otherwise Cl-covered Ge(001)-2×1, reaction SiHCl3(g) → SiHCl2* + Cl* (dissociative adsorption) at the two atoms of one dimer (bare Ge and bare Ge), 2.56 nm² cell / HSE06-D3(BJ)//r2SCAN+rVV10 with a ωB97M-V cluster correction (remark: not checked against measurements) / E_ads before reaction (negative = bound) -0.81 eV / E_rxn (product vs. separated reactants) -1.41 eV
isolated system of one neutral titanium atom and one neutral zirconium atom, head-on approach along the lowest potential curve found, at the stated c.m. energy / scalar-relativistic Hartree-Fock (remark: not checked against measurements) / minimum interatomic separation R_min in a collision at 10 eV 1.598 angstrom / minimum interatomic separation R_min in a collision at 30 eV 1.328 angstrom / minimum interatomic separation R_min in a collision at 100 eV 1.047 angstrom / minimum interatomic separation R_min in a collision at 300 eV 0.811 angstrom / minimum interatomic separation R_min in a collision at 1000 eV 0.575 angstrom / minimum interatomic separation R_min in a collision at 3000 eV 0.3941 angstrom
the gas-phase dissociation Ni(CO)3(OH2)⁻ (in loosely held pieces) → Ni(CO)2(OH2)⁻ (as loosely held pieces) + CO / ωB97M-V//ωB97X-D3(BJ) (remark: not checked against measurements; the double hybrid and the other functionals disagree) / dissociation energy at 0 K 1.65 eV
gaseous AlH2(SiH3)⁻, doublet, anion of: dihydrido(silyl)aluminium / ωB97X-D3(BJ) / ZPE correction 0.966 eV / lowest normal-mode frequency (harmonic) 142 cm⁻¹ / ω_max (harmonic) 2117 cm⁻¹
dissociation of adsorbed HCl into adsorbed Cl and H on Mo(110) with 10.7 preadsorbed O atoms per nm², surface cell area 1.12 nm² / rev-vdW-DF2 (remark: not checked against measurements; an adsorbed state may be short-lived; the layer rearranges into a lower form than its reference; the layer has a lower arrangement that the search missed) / surface reaction energy ΔE, each adsorbate in its own cell -1.71 eV
ordered Hf0.5Zr0.5O2 (Pc, no. 7), defect pair of a C dopant on an O site and a N dopant on an O site, polar orthorhombic structure, (001) planes alternately occupied by hafnium and zirconium, +1 charge state, first oxygen site having 2 Hf neighbors at 2.12–2.24 Å and 2 Zr at 2.15–2.26 Å, the second having 2 Hf at 2.13–2.25 Å and 2 Zr at 2.13–2.26 Å / r²SCAN (remark: such values missed their lab check) / initial-state ΔEB(O 1s) w.r.t. perfect crystal (one atom at r = 3.1 Å from defect center, 2nd highest value of 3 site types at this r) 0.12 eV / initial-state ΔEB(O 1s), defective minus perfect crystal, for a single atom 3.1 Å from the defect centre (highest signed value of 3 site types there) 0.24 eV / O 1s initial-state CLS (binding-energy scale, perfect-crystal reference) of one atom at a distance of 3.5 Å from the defect centre 0.29 eV / O 1s initial-state CLS (binding-energy scale, perfect-crystal reference) of one atom at a distance of 3.7 Å from the defect centre 0.31 eV / O 1s initial-state CLS (binding-energy scale, perfect-crystal reference) of one atom at a distance of 4.5 Å from the defect centre 0.34 eV / O 1s initial-state CLS (binding-energy scale, perfect-crystal reference) of one atom at a distance of 5.1 Å from the defect centre 0.32 eV
Ir (Fm-3m, no. 225), substitutional V (Ir site) at the 1/2⟨110⟩ dislocation of 60° character, slip vector 1/2⟨110⟩ on (111), line sense along ⟨110⟩, one defect per 8.1 Å of dislocation length / GGA-PBEsol / shortest interatomic distance to V in the bulk crystal 2.66 angstrom / Lowdin charge of V, bulk 0.30 e
MgO (Fm-3m), Pb on Mg's site, neutral, 1e20 defects/cm³ / PBEsol (partly with r2SCAN force constants) + T-matrix and Boltzmann transport (remark: the same calculation in r2SCAN missed its lab check) / lattice contribution to the thermal conductivity at 200 K 44.4 W/(m·K) / lattice contribution to the thermal conductivity at 400 K 27.1 W/(m·K) / lattice contribution to the thermal conductivity at 600 K 18.7 W/(m·K)
amorphous Hf0.5Zr0.5O2 film on amorphous SiO2, Si atom (bonded to 4 O at 1.62 to 1.64 Å; 5.2 Å into the amorphous SiO2 from the interface) in a stack / HSE (remark: one small model of the interface) / silicon partial atomic charge (IAO scheme, ground state) 1.84 e
gas-phase reaction Rh(Me-amd)3 + H2 → RhH(Me-amd)2 + HMe-amd, Me-amd: N,N'-dimethylacetamidinato / transition-state theory on r2SCAN-D4//PBE0-D3(BJ) (remark: not checked against measurements; oxidative addition wasn't searched) / log10 k_eff (s⁻¹) per molecule at 100 Pa co-reactant pressure and 200 °C -6.2 / log10 k_eff (s⁻¹) per molecule at 100 Pa co-reactant pressure and 300 °C -4.4 / log10 k_eff (s⁻¹) per molecule at 100 Pa co-reactant pressure and 400 °C -3.1
initially bare Si0.5Ge0.5(100), with buckled dimers (p(2×2)), after adsorbing 13.1 F per nm², reaction F(g) → F(surface), 1.23 nm² surface cell / rev-vdW-DF2//r2SCAN+rVV10 (remark: r2SCAN+rVV10 missed its lab check on metals; a rebuilt layer, which a real surface needn't reach; one random arrangement of the alloy) / cumulative average reaction energy up to this coverage, starting from zero -5.32 eV
diamond cubic Si (Fd-3m), Ir on Si's site / r2SCAN with HSE06 band edges (remark: spin-orbit coupling matters here, and is left out; less sure for a partly filled d or f shell) / (+1/0) defect level above the top of the valence band 0.63 eV / (+1/0) defect level below the bottom of the conduction band 0.51 eV; vs experimental value: Si (Fd-3m): defect level below the conduction band 0.62 eV (for Ir, donor, substitutional, DLTS)
model SiOCH: methylated a-SiO2, 2.8 Si-CH3 nm⁻², 1.4 OH nm⁻², reaction [C4H10O3Si]H* + RuO4 → [C4H10O3Si]ORuO2(OH)* at a full inhibitor layer of butyltrihydroxysilane (bound by Si(nBu)(OH)3 → SiC4H11O3* + H*; 2.8 per nm²), A = 1.45 nm², P = 10 Pa / transition-state theory on ωB97M-V//r2SCAN+rVV10 (remark: not checked against measurements; an unconfirmed saddle; its electronic state is in doubt; one patch of a glass that a learned potential made; the slab may have a lower form; with estimated vibrations) / Arrhenius activation energy of the surface reaction starting from the adsorbed state at 250 °C 1.02 eV / log k (base 10, k in s⁻¹) for the surface reaction from the adsorbed state at 250 °C 2.6 / log10 of the backward rate constant (s⁻¹) at 250 °C -11.7 / log10 of the forward rate per site in s⁻¹ at 250 °C, ignoring the reverse reaction -4.8
the reaction CH3CCCCH2* → CH3CC* + CH2C* on Al/Rh-terminated RhAl(110) / optB88-vdW//rev-vdW-DF2 (remark: not checked against measurements) / surface reaction energy ΔE, each adsorbate in its own cell 0.25 eV
beta-Ga2O3 (C2/m, no. 12), Be dopant on a Ga site, Ga(tet) site, q = -1, N_defect = 1e20 cm^-3, T = 300 K, BTE-RTA, no scattering by free carriers / HSE06 (partly with r2SCAN force constants) + T-matrix and Boltzmann transport (remark: the same calculation in r2SCAN missed its lab check on dopants that give free carriers; the defect's scattering is probably a little low; the change in the bonds probably reaches beyond the atoms calculated) / phonon frequency at 50% thermal conductivity accumulation 2.2 THz / phonon mean free path (MFP) at which cumulative κ reaches 50% of the total 78 nm
pristine Pd(111) surface, 0.79 nm² surface cell / r2SCAN+rVV10 (remark: r2SCAN+rVV10's magnetism here may be an artefact) / electron work function 5.26 eV